Computed values

Crystal	Symmetry	Case	Theory	Remark	Result
Ti$_5$Pd$_3$ (110) surface	P4/mmm	10.2 Å thick film	PBEsol	-	electron work function 4.09 eV
CdZnO2	Pna21	(100) surface, 8.8 Å film	r²SCAN+rVV10	-	specific surface energy 1.12 J m⁻²
IrPt$_3$Ge$_4$	Pm	point defect V$_\text{Pt}^{0}$ (site 1 of 3), supercell of 32 atoms	PBEsol	-	density of states within about 0.4 eV of the Fermi energy 0.276 states/eV per atom
paolovite (Pd$_2$Sn)	-	-	PBEsol	-	formation energy -0.57 eV atom⁻¹
clinopyroxene MgGeO3	C2/c	Cu substituting for Mg (site 1 of 2), 1 in 8	TASK	-	net μ$_{spin}$ per cell 1 μ_B; maximum local spin moment 0.716 μ_B
CaRuGa$_2$ (100) surface	Pnma	11.0 Å thick film	HISS	doubtful: it includes the strain energy of another functional's geometry	specific surface energy 1.36 J m⁻²
Ti$_2$NbRu$_3$ (101) surface	P4/mmm	8.7 Å thick film	optB88-vdW	-	electron work function 4.04 eV
hcp Al	P63/mmc	Zn substituting for Al, 1 in 48	LDA	doubtful: it includes the strain energy of another functional's geometry	substitution energy E$_{sub}$ 0.14 eV